baddeleyite (zirconia), complex formed by lanthanum replacing zirconium and chlorine replacing oxygen (La_Zr–Cl_O), charge +1, spin 1/2, on the O site with 3 Zr at a mean 2.09 Å, about C1 symmetry, nucleus: Zr with 7 O at 2.06 to 2.26 Å, 2.26 Å from the atom with the most spin by r2SCAN on HSE06 geometries (remark: this charge is never the stable one; the isotropic part is numerically unsure by about 3 MHz; the isotropic part lacks core polarization; in a test radical the isotropic part was over 25% off the all-electron value) -> isotropic ⁹¹Zr hyperfine coupling a 6.79 MHz
zircon-type ZrSiO4, complex formed by nitrogen replacing oxygen and lanthanum replacing zirconium (N_O–La_Zr), charge 0, spin 1, about Cs symmetry, nucleus: Zr with 7 O at 2.05 to 2.30 Å and 1 N at 2.29 Å, 2.29 Å from the atom with the most spin by DD-PBE0 on HSE06 geometries (remark: the ground state is unsure; the isotropic part is numerically unsure by about 3 MHz; the isotropic part lacks core polarization) -> isotropic ⁹¹Zr hyperfine coupling a 9.47 MHz
HfZrO4 (Pc), Al on Hf's site next to Y on Hf's site, polar orthorhombic phase, Hf and Zr in alternate (001) planes, charge -1, spin 1/2, about C1 symmetry, nucleus: Zr with 7 O at 2.06 to 2.33 Å, 3.62 Å from the atom with the most spin by r2SCAN on HSE06 geometries (remark: this charge is never the stable one; the isotropic part is numerically unsure by about 3 MHz; the isotropic part lacks core polarization; in a test radical the isotropic part was over 25% off the all-electron value) -> isotropic ⁹¹Zr hyperfine coupling a 2.56 MHz